{"formula": "rhodium cluster containing 3 atoms, supported on iridium(111)", "case": "most stable 3D or vertical isomer", "xc": "r2SCAN+rVV10", "shortest intracluster Rh–Rh distance [Å]": 2.31, "shortest interatomic distance to Ir in the surface [Å]": 2.46, "Q_Bader of the cluster [e]": 0.17, "sum of the Hirshfeld spin moments of the cluster atoms [μB]": 1.3, "adhesion energy of the cluster to the support, without cluster relaxation energy (positive = attractive) [eV]": 8.00}
{"formula": "Rh_3 cluster on an h-BN monolayer", "case": "lowest-energy flat-lying configuration", "xc": "r2SCAN+rVV10", "shortest intracluster Rh–Rh distance [Å]": 2.42, "shortest interatomic distance to N in the surface [Å]": 2.20, "Q_Bader of the cluster [e]": 0.14, "sum of the Hirshfeld spin moments of the cluster atoms [μB]": 4.8, "adhesion energy of the cluster to the support, without cluster relaxation energy (positive = attractive) [eV]": 1.65}
{"formula": "rhodium cluster containing 5 atoms, supported on copper(111)", "case": "most stable 3D or vertical isomer", "xc": "r2SCAN+rVV10", "shortest intracluster Rh–Rh distance [Å]": 2.49, "shortest interatomic distance to Cu in the surface [Å]": 2.48, "Q_Bader of the cluster [e]": -0.28, "sum of the Hirshfeld spin moments of the cluster atoms [μB]": 6.1, "adhesion energy of the cluster to the support, without cluster relaxation energy (positive = attractive) [eV]": 9.09}
{"formula": "4-atom Rh cluster on CH3-terminated Si(111), with one CH3 per top-layer Si atom", "case": "most stable 3D or vertical isomer", "xc": "r2SCAN+rVV10", "shortest intracluster Rh–Rh distance [Å]": 2.42, "shortest interatomic distance to H in the surface [Å]": 1.97, "Q_Bader of the cluster [e]": 0.05, "sum of the Hirshfeld spin moments of the cluster atoms [μB]": 0.0, "adhesion energy of the cluster to the support, without cluster relaxation energy (positive = attractive) [eV]": 1.42}
{"formula": "2-atom rhodium nucleus on the clean α-Al2O3(0001) surface", "case": "lowest-energy flat-lying configuration", "xc": "r2SCAN+rVV10", "remark": "the flat form isn't level", "shortest intracluster Rh–Rh distance [Å]": 2.34, "shortest interatomic distance to O in the surface [Å]": 2.23, "Q_Bader of the cluster [e]": -0.09, "sum of the Hirshfeld spin moments of the cluster atoms [μB]": 3.8, "adhesion energy of the cluster to the support, without cluster relaxation energy (positive = attractive) [eV]": 3.24}
{"formula": "Rh3 supported on trimethylsilylated α-cristobalite SiO2(101) with OSiMe3 and OH surface densities of 2.4 and 2.4 nm⁻², respectively", "case": "lowest-energy flat-lying configuration", "xc": "r2SCAN+rVV10", "remark": "may include a change of the surface itself; an atom lies within the surface; the flat form isn't level", "shortest intracluster Rh–Rh distance [Å]": 2.37, "shortest interatomic distance to H in the surface [Å]": 2.03, "Q_Bader of the cluster [e]": 0.10, "sum of the Hirshfeld spin moments of the cluster atoms [μB]": 3.0, "adhesion energy of the cluster to the support, without cluster relaxation energy (positive = attractive) [eV]": 2.22}
{"formula": "a 3-atom Rh cluster on bare RuO2(110)", "case": "lowest flat-lying form", "xc": "DFT-PBEsol", "remark": "the slab's magnetism may be an artefact; its magnetic state differs between methods", "shortest intracluster Rh–Rh distance [Å]": 2.40, "shortest interatomic distance to O in the surface [Å]": 1.94, "Q_Bader of the cluster [e]": 1.04, "sum of the Hirshfeld spin moments of the cluster atoms [μB]": 0.1, "adhesion energy of the cluster to the support, without cluster relaxation energy (positive = attractive) [eV]": 7.05}
{"formula": "a 5-atom Rh cluster on bare TaC(100)", "case": "lowest heaped or upright form", "xc": "r2SCAN+rVV10", "shortest intracluster Rh–Rh distance [Å]": 2.57, "shortest interatomic distance to C in the surface [Å]": 1.92, "Q_Bader of the cluster [e]": -1.41, "sum of the Hirshfeld spin moments of the cluster atoms [μB]": 0.0, "adhesion energy of the cluster to the support, without cluster relaxation energy (positive = attractive) [eV]": 14.53}
{"formula": "Rh4 cluster adsorbed on clean TiC(100)", "case": "most stable 3D or vertical isomer", "xc": "r2SCAN+rVV10", "shortest intracluster Rh–Rh distance [Å]": 2.46, "shortest interatomic distance to C in the surface [Å]": 1.91, "Q_Bader of the cluster [e]": -0.54, "sum of the Hirshfeld spin moments of the cluster atoms [μB]": 3.9, "adhesion energy of the cluster to the support, without cluster relaxation energy (positive = attractive) [eV]": 9.05}
{"formula": "Rh_4 on clean β-Si3N4(0001)", "case": "lowest-energy flat-lying configuration", "xc": "r2SCAN+rVV10", "remark": "the surface is metastable, as it has a lower form", "shortest intracluster Rh–Rh distance [Å]": 2.58, "shortest interatomic distance to N in the surface [Å]": 1.95, "Q_Bader of the cluster [e]": -0.34, "sum of the Hirshfeld spin moments of the cluster atoms [μB]": 1.6, "adhesion energy of the cluster to the support, without cluster relaxation energy (positive = attractive) [eV]": 14.85}
{"formula": "a 3-atom Rh cluster on bare cubic TaN(100), distorted", "case": "lowest flat-lying form", "xc": "DFT-PBEsol", "remark": "a soft, vacancy-free slab, unlike the real crystal", "shortest intracluster Rh–Rh distance [Å]": 2.64, "shortest interatomic distance to N in the surface [Å]": 1.93, "Q_Bader of the cluster [e]": -1.06, "sum of the Hirshfeld spin moments of the cluster atoms [μB]": 0.0, "adhesion energy of the cluster to the support, without cluster relaxation energy (positive = attractive) [eV]": 11.60}
{"formula": "3-atom Rh cluster on TiN(111) terminated by a complete NH layer at the positions of the next N layer", "case": "most stable 3D or vertical isomer", "xc": "r2SCAN+rVV10", "remark": "an idealized termination", "shortest intracluster Rh–Rh distance [Å]": 2.31, "shortest interatomic distance to N in the surface [Å]": 2.06, "Q_Bader of the cluster [e]": 0.13, "sum of the Hirshfeld spin moments of the cluster atoms [μB]": 2.8, "adhesion energy of the cluster to the support, without cluster relaxation energy (positive = attractive) [eV]": 2.58}